Calculated properties

At the r2SCAN+rVV10 level, a C atom (bonded to N and 2 C; C-N 1.36 Å, C-C 1.40 to 1.41 Å) of intact adsorbed benzotriazole on bare alpha-Al₂O₃ (0001) (coverage 0.73 per nm²) shows a height h above the top non-H atom of the adsorbate-free slab of 4.3 Å.

According to vdW-DF2, SiCl₄ adsorption on the pristine TiN(111) slab with Ti termination (coverage 1.08 per nm², reacted: split into SiCl (on Ti) and 3 × Cl (on Ti), 3 Si-Cl bonds opened) (remark: the same calculation in r2SCAN+rVV10 missed its lab check; other products may be lower) has a ΔE_ads, reactive, from the gas phase (exothermic < 0) of -7.74 eV.

According to ωB97X-D3(BJ), the gas-phase protolysis SiH(CH3)3 + CH3OH → Si(CH3)3(OCH3) + H2 has a molar reaction entropy Δ_rS at T = 298 K and p = 1 bar of -34.3 J/(mol K) and a ΔZPVE from reactants to products of -18.4 kJ/mol.

According to transition-state theory on HSE06-D3(BJ)//r2SCAN+rVV10, MoCl5 adsorbed on a full inhibitor layer of aniline (bound by aniline + OH* → C6H6N* + H2O; 2.7 per nm²) on a-MoO₃ surface (4.1 OH nm⁻²) representing the native oxide of molybdenum (1.46 nm² cell) (remark: not checked against measurements; one patch of a glass that a learned potential made; with estimated vibrations) has an Arrhenius parameter E_a of molecular desorption at 400 °C of 1.10 eV, a lg(k_des/s⁻¹), molecular desorption, T = 250 °C of 6.7, a lg(k_des/s⁻¹), molecular desorption, T = 400 °C of 9.1 and a lg(k_des/s⁻¹), molecular desorption, T = 550 °C of 10.6.

At the scalar-relativistic MP2 level, the rubidium–platinum neutral-atom pair in isolation (lowest electronic state found, head-on collision, by centre-of-mass energy) (remark: not checked against measurements; lacks spin-orbit coupling, which matters here) shows a r_min at 1 eV of 1.888 Å, a r_min at 3 eV of 1.801 Å, a r_min at 10 eV of 1.636 Å, a r_min at 30 eV of 1.434 Å and a r_min at 100 eV of 1.181 Å.

According to r2SCAN, N occupying the oxygen site in amorphous 1:3:2 In-Ga-Zn oxide (charge -1, as a nitride ion, with N bonded to Ga at 1.91 Å, Zn at 1.91 Å, Ga at 1.94 Å, In at 2.21 Å) (remark: a learned potential made the glass) has a highest harmonic frequency from a partial Hessian of the defect atoms only of 690 cm^-1 and a net Bader charge of that nitrogen atom of -1.59 e.

According to r2SCAN+rVV10//rev-vdW-DF2, CNH₂* → NH₂* + C* on Al-terminated Al₃Ti(110) (remark: not checked against measurements) has a reaction energy at infinite separation of the adsorbed species of -0.67 eV.

According to RPBE on r2SCAN geometries, vacancy-mediated migration of Ag in NiAl (No. 221) (on Ni's site, paired with a vacancy of Ni) (remark: the same calculation in r2SCAN missed its lab check; an upper bound) has an activation energy of diffusion at a fixed vacancy concentration of 2.32 eV.

According to binary-encounter-Bethe (BEB) theory on Hartree-Fock orbitals with an ωB97M-V threshold, gaseous IrMe(CO)2 (name: dicarbonyl(methyl)iridium) (remark: not checked against measurements; Hartree-Fock's electronic state may differ from DFT's) has an ionization rate constant K_iz for Maxwellian electrons at T_e = 2 eV of 4.2e-16 m³/s, an ionization rate constant K_iz for Maxwellian electrons at T_e = 3 eV of 3e-15 m³/s, an ionization rate constant K_iz for Maxwellian electrons at T_e = 5 eV of 1.8e-14 m³/s and an ionization rate constant K_iz for Maxwellian electrons at T_e = 10 eV of 9.3e-14 m³/s.

At the rev-vdW-DF2 level, atomic O adsorbed on Ru(0001) precovered with 1.9 (EtCp) per nm² (1.59 nm² cell) (remark: this method missed its lab check on clean surfaces) shows a formation energy referenced to gas-phase H₂O and H₂ of -0.52 eV.

At the r2SCAN-D4/SMD//B3LYP-D4 level, Si–Si scission by aqueous HF/H₃O⁺ in Si(SiH₃)(OH)₂-SiH₃ (Si cluster model) (3 further explicit waters, etchant at 1 mol/L, its parts already together, associative path) (remark: this method missed its lab check) shows an effective activation Gibbs energy at 25 °C (maximum rise above the lowest preceding minimum, reactants included) of 91.8 kJ/mol and a log10 k (Eyring, per bond, k in s⁻¹, 25 °C, 1 M preassociated etchant) of -3.3.

According to r2SCAN, H interstitial at the asymmetric Σ75 (3 -4 0)/(2 -11 10) grain boundary in fcc Cu (misorientation 52.2°) (site ranked 1 of 151 from the most stable by a learned potential, 1.04 solute atoms per nm²) (remark: not checked against measurements; may depend on the cell's size) has a solute segregation energy with respect to the most stable solute site in bulk Cu (negative for attraction) of -0.31 eV.

According to HSE06, the complex formed by an As-for-Si substitution and a Mg-for-Si substitution in α-quartz SiO₂ (charge 0, spin 1/2, about C1 symmetry, nucleus: As with 4 O at 1.62 to 1.70 Å, part of the defect, 4.19 Å from the atom with the most spin) (remark: HSE06, which gave the structure, may spread the hole too far) has a quadrupole coupling constant e²qQ/h of ⁷⁵As of -91.9 MHz, an EFG asymmetry (V_xx − V_yy)/V_zz of 0.19 and a spin-up minus spin-down electron count in the atom's Voronoi cell of 0.000 electrons.

According to PBEsol + Boltzmann transport with electron-phonon scattering, RhHg₂ (No. 123) (remark: the same calculation in r2SCAN missed its lab check; may not be converged) has a phonon-limited electrical resistivity along a at 295 K of 4.10 μΩ cm, a c-axis phonon-limited resistivity at 295 K of 7.21 μΩ cm, a phonon-limited ρ (295 K, from direction-averaged σ) of 4.79 μΩ cm and a phonon-limited electron mean free path at 295 K, calculated as ρλ divided by the phonon-limited resistivity of 29.9 nm.

According to HSE06 on r2SCAN geometries, an In atom (bonded to 6 O at 2.09 to 2.32 Å) in amorphous In-Ga-Zn oxide (In:Ga:Zn = 2:2:1) (defect-free, quenched sample 5) (remark: such values missed their lab check, which had only other elements; a learned potential made the glass; the sign means little, as η is near 1) has a nuclear quadrupole interaction constant C_Q(¹¹⁵In) of 145 MHz.

According to r2SCAN with spin–orbit coupling + Boltzmann transport with a constant relaxation time, SrIrP (P213) (r2SCAN structure) (remark: the same calculation in r2SCAN missed its lab check on Hall coefficients for a constant mean free path) has a 295 K ordinary Hall coeff. (low field, − for electrons, + for holes) of 10.9 ×10⁻¹⁰ m³/C.

At the PBE0-D3(BJ)//ωB97X-D3(BJ) level, gaseous Mo(CO)5(N2) (name: pentacarbonyl(dinitrogen)molybdenum) shows a vertical ionization potential of 8.45 eV.

At the PBE0-D3(BJ) on r2SCAN+rVV10 geometries level, one Kr atom in a-C:H with 36 at.% H (modeled as C₉₆H₅₄) (at one cell's lowest site, centred 2.89 Å from the nearest atom of the undisturbed glass, closest contact Kr to H 2.90 Å) (remark: not checked against measurements; the glass is a bond-switching model) shows a solution energy (relative to the free gas, negative if bound) of -0.36 eV.

According to rev-vdW-DF2, an ordered monolayer of the carboxylic acid C9H18O2 (R-COOH → RCOO* + H*, R = octyl, H* on a surface anion) on clean (001) surface of monoclinic WO₃ (3.69 molecules per nm², 2 per cell) (remark: this kind of calculation missed its lab check; such changes were mostly too negative; protons moved, so the layer isn't quite the equation's product) has a ΔΦ (vacuum level shift, no band bending) of -1.89 eV.

According to r2SCAN+rVV10, the reaction O-H* + Ru(EtCp)2 → O-Ru(EtCp)* + EtCpH (Ru(EtCp)2 = bis(ethylcyclopentadienyl)ruthenium) on amorphous InGaZnO₄ with 6.9×10¹⁴ OH/cm² (1.16 nm² cell) (remark: one patch of a glass that a learned potential made; the slab has a lower form) has a d_TS(H–C) of the bond formed in the reaction of 1.14 Å, a d_TS(Ru–O) of the bond formed in the reaction of 2.88 Å, an O–H separation at the saddle point for the bond that breaks of 1.78 Å, a smallest of the 5 scissile ruthenium–carbon bond distances at the transition state of 2.18 Å, a longest ruthenium–carbon distance in the transition state among the 5 such bonds broken in the reaction of 2.38 Å and a lower limit of the transition-state imaginary frequency of 240 cm^-1.

At the B2GP-PLYP-D3(BJ)//ωB97X-D3(BJ) level, the gas-phase dissociative electron attachment e⁻ + Mo(CO)(N2) → Mo(CO)⁻ + N2 (remark: not checked against measurements; a ground state's spin is unsure) shows a minimum energy thermochemically required for the reaction at 0 K of 0.06 eV.

According to r2SCAN-D4//ωB97X-D3(BJ), the gas-phase oxidative addition Rh(acac)(CO) + HI → RhH(acac)I(CO) (acac: acetylacetonate) (remark: the same calculation in ωB97M-V missed its lab check on transition metals' reaction enthalpies) has an enthalpy of reaction at 298 K of -181.8 kJ/mol.

At the DD-r2SCAN level, substitutional Re in Si-I (net spin 2 μB at charge +1 and 1 μB at charge 0) (remark: such values missed their lab check) shows a spectral width of the emission at T = 0 K (e⁻ capture, initial q = +1) of 0.11 eV.

According to harmonic transition-state theory on RPBE//rev-vdW-DF2, the surface reaction Co(CH₃NC(CH₃)NCH₂)(ads) → Co(ads) + CH₃NC(CH₃)NCH₂(ads) on CoAl(110), Al/Co-terminated (remark: the program warned about an electronic state) has a log10(k_1/s⁻¹), forward step, T = 200 °C of 2.6, a log10(k_1/s⁻¹), forward step, T = 300 °C of 4.4 and a log10(k_1/s⁻¹), forward step, T = 400 °C of 5.7.